Density: theory against experiment

ferroelectric Sn2P2S6. Calculations give 3.22 g/cm³ with DFT-PBE, 3.31 g/cm³ with DFT-r2SCAN, 3.53 g/cm³ with DFT (LDA) and 3.5 g/cm³ with r2SCAN+rVV10. Measurements give 3.56 g/cm³ and 3.54 g/cm³ (298 K).

ThTl3 (Pm-3m). Calculations give 12.65 g/cm³ with DFT-r2SCAN. Experiment gives 13.11 g/cm³ (L12, 298 K, X-ray powder diffraction).

Li3AuO3 (P42/mnm). Calculations give 6.05 g/cm³ with r2SCAN+rVV10, 5.98 g/cm³ with DFT-r2SCAN, 6.13 g/cm³ with HSEsol and 5.766 g/cm³ with DFT-PBE. Measurements give 5.93 g/cm³ (powder, from unit cell).

cubic BaSnO3 (Pm-3m). Calculations give 7.22 g/cm³ with PBE0, 6.904 g/cm³ with DFT-PBE, 6.98 g/cm³ with B3LYP, 7.21 g/cm³ with DFT-HSE06 and 7.327 g/cm³ with DFT (LDA). Experiment gives 7.232 g/cm³ (perovskite type, X-ray cell volume), 7.24 g/cm³ and 7.238 g/cm³.

hydrohalite (NaCl·2H2O). Calculations give 1.72 g/cm³ with r2SCAN+rVV10. In the lab it is 1.654 g/cm³ (hydrohalite, X-ray density).

austinite (CaZn(AsO4)(OH)). Calculations give 4.39 g/cm³ with r2SCAN+rVV10 and 4.33 g/cm³ with DFT-r2SCAN. Experiment gives 4.323 g/cm³ (austinite), 4.13 g/cm³ (austinite, natural mineral, specific gravity) and 4.12 g/cm³ (austinite, single crystal, specific gravity).

α-HIO3. Calculations give 4.79 g/cm³ with r2SCAN+D4, 4.63 g/cm³ with DFT-r2SCAN, 4.89 g/cm³ with r2SCAN+rVV10 and 4.64 g/cm³ with HSE06+D3. Experiment gives 4.65 g/cm³ and 4.629 g/cm³ (273 K).

columbite-type ZrTi2O6. Calculations give 5 g/cm³ with DFT-HSE06, 4.94 g/cm³ with r2SCAN+U and 4.95 g/cm³ with DFT-r2SCAN. In the lab it is 4.77 g/cm³ (srilankite).